DFT results

Task: estimate the PBEsol result for NbV3Cr2Co2 in I4mm.
Answer: E_f -0.08 eV/atom

Q: What does r²SCAN give for the (110) face of monoclinic Cs2TaBr2I4 in C2/m (12.9 Å film) (remark: doubtful: it includes the strain energy of another functional's geometry)?
A: The surface energy is 0.07 J/m².

Task: estimate the PBEsol result for Ba3Ga4Si2 in C2/m.
Answer: B0 50 GPa

Task: estimate the WC result for monoclinic ZnSnPSb in Cc.
Answer: calculated band gap 0.25 eV

Task: estimate the rev-vdW-DF2 result for the (100) face of tetragonal CaScPt2Al in I-4m2 (10.4 Å film).
Answer: electronic density of states near the Fermi level (within about 0.2 eV) 0.564 states/eV per atom

Q: What does HSE03 give for Li at the Pd position in tetragonal MgPtPd2 in P4/mmm (1 in 16)?
A: The electronic density of states near the Fermi level (within about 0.4 eV) is 0.568 states/eV per atom.

Task: estimate the HSE06 result for a (001)-cut slab of MgHf4N5 (about 9 Å thick ({100} on the underlying cubic axes), with Cd for the outermost Mg).
Answer: calculated band gap 0.00 eV

Task: estimate the LDA result for the (101) face of tetragonal La2Sc4Ge3O2 in I4/mmm (12.6 Å film) (remark: doubtful: it includes the strain energy of another functional's geometry).
Answer: surface energy 1.40 J/m²

Task: estimate the PBEsol+SOC result for Y at the Sr position in orthorhombic SrPd4Si in Pmma (1 in 4).
Answer: electronic density of states near the Fermi level (within about 0.4 eV) 0.336 states/eV per atom

Q: What does rev-vdW-DF2 give for a neutral Os vacancy in OsGa2 in Fddd (36-atom cell)?
A: The calculated ε(lowest unoccupied) − ε(highest occupied) is 0.000 eV.

Q: What does HSE06 give for a neutral Te vacancy defect (next to 4 Zn) in orthorhombic MgZn3SeTe3 in Pmm2 (32-atom cell)?
A: The calculated maximum gap around the Fermi energy is 2.286 eV and the calculated ε(lowest unoccupied) − ε(highest occupied) is 2.286 eV.

Task: estimate the vdW-DF3-opt2 result for Li at the Ag position in monoclinic SrAgZn2In in C2 (1 in 5).
Answer: electronic density of states near the Fermi level (within about 0.4 eV) 0.510 states/eV per atom

Q: What does vdW-DF3-opt2 give for a (10-10)-cut slab of Mg3RhCu2In3 (about 13 Å thick (on the ordered crystal's own axes))?
A: The work function Φ is 4.25 eV.

Task: estimate the PBEsol result for cubic Pu3Ga (remark: not the ground state).
Answer: cell volume per atom 21.9 A^3/atom

Task: estimate the r²SCAN result for Ga7BIn4P8As4 in Fmm2.
Answer: cell volume per atom 21.9 A^3/atom

Task: estimate the HSE12s+SOC result for a (100) film of PtTe5 (about 10 Å thick, with S for the outermost Te).
Answer: electronic density of states near the Fermi level (within about 0.2 eV) 0.317 states/eV per atom

Q: What does LDA give for Ti at the Cr position in cubic HfCrRuAl in F-43m (1 in 8) (remark: doubtful: the moment doesn't fit the electron count, so bands are partly filled on this k-mesh)?
A: The M_tot per cell is 19.75 μB and the maximum atom-resolved spin moment is 2.637 μB.

Task: estimate the HSE06 result for the (001) face of tetragonal Ti2Rh in I4/mmm (14.5 Å film).
Answer: work function Φ 4.40 eV

Task: estimate the r²SCAN result for the (100) face of tetragonal Fe4CoPt3 in I4/mmm (9.4 Å film).
Answer: surface energy 2.32 J/m²

Task: estimate the r²SCAN result for trigonal Sr3Mn2NiO9 in P-3m1.
Answer: spin polarization P close to the Fermi level 26.06 % and maximum atom-resolved spin moment 2.646 μB

Task: estimate the r²SCAN result for a neutral Si vacancy defect in cubic Ir7Si in Fm-3m (32-atom cell).
Answer: mean radial shift ⟨Δr⟩ of the defect's first neighbours (negative if inward) 0.006 Å and maximum host-atom displacement 0.006 Å

Q: What does PBEsol give for orthorhombic SrCa4Bi2O2 in Pmm2?
A: The calculated band gap is 0.44 eV.

Q: What does r²SCAN give for the (100) surface of CuSbSe in Pmn21 (3.8 Å film)?
A: The conduction band minimum below the vacuum level is 4.39 eV.

Task: estimate the HSE06 result for cubic Hg4Po3Te in Pm-3m.
Answer: calculated band gap 0.00 eV